Calculated properties

r2SCAN gives Li substituting for Ga (LiGa) in cubic gallium monoarsenide (charge state -2) an average Bader charge of 4 As atoms 2.4 Å from the defect center of -0.77 e and an average Bader charge of 11 Ga atoms 4.0 Å from the defect center of 0.66 e. r2SCAN+rVV10 gives ZnEt2 adsorbed on bare bixbyite In2O3(111) (coverage 0.56 × 10¹⁴ cm⁻², molecular state) (remark: at best metastable, as a reacted form is lower in r2SCAN+rVV10) a surface deformation energy of 0.12 eV, an adsorbate contribution to the deformation energy of 0.37 eV, an interaction energy (E_int) of the distorted fragments, adsorbate and surface of -1.95 eV and an E_ads,nl (nonlocal dispersion part of the adsorption energy) of -0.55 eV.